Compound; Space group; Functional; Remark; Result
Ba17PbCr12S36; C2; hybrid DFT (HSE06); the magnetic order is undecided; "maximum local magnetic moment 2.89 Bohr magnetons; μ0M 0.00 T"
MgSc5N6; C2/m; DFT (r2SCAN); -; bulk modulus B 198 GPa